Simulation summary

reaction MoCp2Cl2* + Si* → MoCp2Cl* + SiCl* on Mo(110) precovered with 11.4 Si per nm², 1.75 nm² cell
functional: optB88-vdW//rev-vdW-DF2
remark: the same calculation in rev-vdW-DF2 missed its lab check on clean surfaces' barriers; the surface itself rearranges
activation barrier with respect to the separately adsorbed reactants: 0.73 eV

reaction RhCp(CO)2* + H* → Rh(CO)2* + CpH* on Rh(100)
functional: RPBE//rev-vdW-DF2
remark: an adsorbate's ring lies on the surface, and has nearly left its metal; the saddle is only one stage's, and another may be higher; DFT didn't follow the whole path
activation barrier with respect to the separately adsorbed reactants: 0.87 eV

reaction HCOOH* + O* → HCOO* + OH* on Ru(10-15) precovered with 8.9 O per nm², 1.35 nm² cell
functional: RPBE//rev-vdW-DF2
remark: the layer rearranges into a higher form than its reference, and a lower one may exist; the search may have missed a lower arrangement of the layer; a lower minimum lies just before the saddle
activation barrier with respect to the separately adsorbed reactants: 0.03 eV

reaction Zr(CH3)Cp2Cl* + H* → ZrCp2Cl* + CH4* on Al-terminated D023-ZrAl3(110)
functional: RPBE//rev-vdW-DF2
remark: a lower minimum lies just before the saddle
activation barrier with respect to the separately adsorbed reactants: 0.90 eV

the reaction Cu(hfac)2* + H* → Cu(hfac)* + Hhfac* on Al-terminated θ-CuAl2(001) precovered with 10.9 H per nm², 1.83 nm² cell, Hhfac: hexafluoroacetylacetone (enol), hfac: hexafluoroacetylacetonate
functional: optB88-vdW//rev-vdW-DF2
remark: the same calculation in rev-vdW-DF2 missed its lab check on clean surfaces' barriers; the surface itself rearranges; the layer rearranges into a higher form than its reference, and a lower one may exist; it may split as it lands; only an estimate, as no saddle converged
activation barrier with respect to the separately adsorbed reactants: 1.11 eV

surface reaction Ru(C2H5)Cl(CO)3* + H* ⟶ RuCl(CO)3* + C2H6* on the Al/Ru-terminated RuAl(110) slab
functional: RPBE//rev-vdW-DF2
remark: a ligand is bound by another atom than usual
activation barrier with respect to the separately adsorbed reactants: 1.85 eV

the reaction MoOCl4* + SiI3* → MoOCl3* + SiClI3* on Mo/Si-terminated tetragonal MoSi2(110)
functional: optB88-vdW//rev-vdW-DF2
remark: the same calculation in rev-vdW-DF2 missed its lab check; close to its periodic image, so may depend on the cell's size
activation barrier with respect to the separately adsorbed reactants: 0.91 eV

surface reaction CH3CCH(ads) + O(ads) → CH2CCH(ads) + OH(ads) on Ir(100)
functional: RPBE//rev-vdW-DF2
activation barrier with respect to the separately adsorbed reactants: 1.23 eV

surface reaction PtF2(ads) + H(ads) → PtF(ads) + HF(ads) on Pt(111)
functional: RPBE//rev-vdW-DF2
remark: the path may rise further; only an estimate, as no saddle converged; the top lies below the separated reactants or products
activation barrier with respect to the separately adsorbed reactants: -0.08 eV

reaction Sc(N(CH3)2)2* + H* → Sc(N(CH3)2)* + HN(CH3)2* on Sc/Si-terminated ScSi(010) (axes c < a < b)
functional: rev-vdW-DF2
remark: this method missed its lab check; the saddle is only one stage's, and another may be higher; a lower minimum lies just before the saddle; DFT didn't follow the whole path
activation barrier with respect to the separately adsorbed reactants: 1.61 eV